Computed values

Q: What does DFT-HSE06 give for the (0 1 0) surface of orthorhombic Fe3B (triiron boride) in Pnma, #62 (13.0-Å-thick slab)?
A: The theoretical band gap is 0.00 eV.

Q: What does HSEsol give for tetragonal Ta2MoPd in P4/mmm, #123?
A: The theoretical band gap is 0.00 eV.

Task: estimate the DFT-HSE06 result for Rb2Ba2AsSb in P4mm.
Answer: theoretical band gap 1.27 eV

Q: What does DFT (LDA) give for the (1 0 0) surface of monoclinic Sc3AsTe in P21/m, #11 (19.2-Å-thick slab)?
A: The theoretical band gap is 0.00 eV.

Q: What does optPBE-vdW give for the (1 1 0) surface of monoclinic AuAlS2 in P2/c, #13 (12.6-Å-thick slab)?
A: The theoretical band gap is 1.09 eV.

Task: estimate the DFT-PBEsol result for the (1 1 0) surface of tetragonal FeNi5 in P4/mmm, #123 (3.5-Å-thick slab).
Answer: theoretical band gap 0.00 eV

Task: estimate the DFT-HSE06 result for orthorhombic BaPtTe in Cmcm, #63.
Answer: theoretical band gap 0.00 eV

Task: estimate the HSE06+D3(BJ) result for monoclinic In4Pb3GeTe4 in Pm, #6.
Answer: theoretical band gap 0.00 eV

Task: estimate the DFT-r2SCAN result for the (1 1 1) surface of cubic Hf2Rh6C in Fm-3m, #225 (4.6-Å-thick slab).
Answer: theoretical band gap 0.00 eV

Task: estimate the HSE06+D3(BJ) result for a sheet of PbCdBr2I2 in C2/m (2 layers).
Answer: theoretical band gap 3.55 eV

Task: estimate the PBEsol+DMFT result for TiNi8 in I4/mmm.
Answer: theoretical band gap 0.00 eV

Q: What does DFT-HSE06 give for a (10-10) film of PdAuSb2 (about 15 Å thick, with Sn for the outermost Sb)?
A: The theoretical band gap is 0.00 eV.

Task: estimate the mBEEF result for triclinic CsRbCd2OSe2 in P-1, #2.
Answer: theoretical band gap 2.10 eV

Task: estimate the DFT-HSE06 result for the (11-20) surface of MgRh4Zn3 in R-3m (8.5 Å film).
Answer: theoretical band gap 0.00 eV

Q: What does vdW-DF-cx give for rock salt magnesium selenide?
A: The theoretical band gap is 1.91 eV.
Experiment gives MgSe (zinc blende, F-43m) a band gap of 4.05 eV (300 K).

Q: What does DFT-HSE06 give for a (100)-oriented slab of Hf5In2 (~13 Å thick ({211} of the parent cubic lattice))?
A: The theoretical band gap is 0.00 eV.